Calculated properties

* bare copper(111), reaction C2H3O2* + NH3 → AcOH + NH2* at a full inhibitor layer of acetic acid (bound by AcOH → C2H3O2* + ½ H2; 6.7 per nm²), 1.48 nm² cell: RPBE//r²SCAN+rVV10 (remark: r2SCAN+rVV10 missed its lab check on layers' densities and losses; other bonds change too) ΔE‡ relative to the separated reactants 1.25 eV, final-state energy with products adsorbed, relative to reactants at infinite separation 1.24 eV, reaction energy from the separated reactants to the separated products 0.12 eV, product desorption energy -1.12 eV
* clean TiN (100) facet, reaction MoO2Cl2 → MoO2Cl* + Cl* at a full inhibitor layer of diethyl sulfide (bound by Et2S → C2H5S* + C2H5*; 2.2 per nm²), less one molecule per cell,, 1.78 nm² cell: optB88-vdW//r²SCAN+rVV10 (remark: not checked against measurements; from a constrained structure, not a true saddle) ΔE‡ relative to the separated reactants -2.85 eV, activation barrier relative to the adsorbed state 1.18 eV, change in transition-state energy on inhibition, inhibited minus uninhibited, most favourable site on each surface 0.63 eV
* a-SiO₂ (4.1 OH/nm²), reaction O-H* + Hf(MeCp)2Me(OMe) → O-Hf(MeCp)2Me* + MeOH (Hf(MeCp)2Me(OMe) = methoxo(methyl)bis(methylcyclopentadienyl)hafnium) at a full inhibitor layer of butylphosphonic acid (bound by BuPO3H2 + OH* → PC4H10O3* + H2O; 3.4 per nm²), 1.45 nm² cell: HSE06-D3(BJ)//r²SCAN+rVV10 (remark: not checked against measurements; a higher saddle may lie on the way; a spectator ligand has slipped on or left its metal; an unconfirmed saddle; one patch of a glass that a learned potential made; the slab has a lower form) ΔE‡ relative to the separated reactants 2.40 eV, activation barrier relative to the adsorbed state 3.45 eV, change in transition-state energy on inhibition, inhibited minus uninhibited, most favourable site on each surface 3.35 eV
* a-Al₂O₃ (7.2 OH/nm²), reaction [C5H5N]* + MoO2Cl2 → [C5H5N]·MoO2Cl2 at a full inhibitor layer of pyridine (bound by pyridine → pyridine*; 0.9 per nm²), 1.11 nm² cell: HSE06-D3(BJ)//r²SCAN+rVV10 (remark: not checked against measurements; one patch of a glass that a learned potential made; the slab has a lower form) ΔE‡ relative to the separated reactants -0.21 eV, activation barrier relative to the adsorbed state 1.70 eV, final-state energy with products adsorbed, relative to reactants at infinite separation -0.73 eV, reaction energy from the separated reactants to the separated products 0.61 eV
* bare ruthenium(0001), reaction C4H10O3P* + H2 → BuPO3H2 + H* at a full inhibitor layer of butylphosphonic acid (bound by BuPO3H2 → PC4H10O3* + ½ H2; 5.7 per nm²), 1.57 nm² cell: rev-vdW-DF2//r²SCAN+rVV10 (remark: r2SCAN+rVV10 missed its lab check on layers' densities and losses) ΔE‡ relative to the separated reactants 0.70 eV, final-state energy with products adsorbed, relative to reactants at infinite separation 0.55 eV, ΔE_r for non-interacting reactants going to non-interacting products, with the surface annealed 0.81 eV
* bare tungsten(110), reaction [C2H3O2]* + Hf(OtBu)4 → OtBu* + [C2H3O2]Hf(OtBu)3* (Hf(OtBu)4 = tetrakis(tert-butoxo)hafnium) at a full inhibitor layer of acetic acid (bound by AcOH → C2H3O2* + ½ H2; 7.4 per nm²), less one molecule per cell,, 1.48 nm² cell: optB88-vdW//r²SCAN+rVV10 (remark: not checked against measurements; from a constrained structure, not a true saddle) ΔE‡ relative to the separated reactants 5.77 eV, activation barrier relative to the adsorbed state 6.66 eV
* a-HfO₂ (6.7 OH/nm²), reaction O-H* + MoCl5 → O-MoCl4* + HCl at a full inhibitor layer of (dimethylamino)trimethylsilane (bound by SiMe3(NMe2) + H* → SiC3H9* + C2H7N; 2.5 per nm²), less one molecule per cell,, 1.19 nm² cell: r²SCAN+rVV10 (remark: not checked against measurements; from a constrained structure, not a true saddle; one patch of a glass that a learned potential made; the true top may be higher) ΔE‡ relative to the separated reactants -0.28 eV, activation barrier relative to the adsorbed state 1.96 eV, change in transition-state energy on inhibition, inhibited minus uninhibited, most favourable site on each surface 1.66 eV
* a-TiO₂ (4.1 OH/nm²), reaction O-H* + HfCl4 → O-HfCl3* + HCl at a full inhibitor layer of butanethiol (bound by BuSH + OH* → C4H9S* + H2O; 2.7 per nm²), 1.46 nm² cell: rev-vdW-DF2//r²SCAN+rVV10 (remark: not checked against measurements; an unconfirmed saddle; one patch of a glass that a learned potential made) ΔE‡ relative to the separated reactants -0.79 eV, activation barrier relative to the adsorbed state 0.88 eV, change in transition-state energy on inhibition, inhibited minus uninhibited, most favourable site on each surface 0.39 eV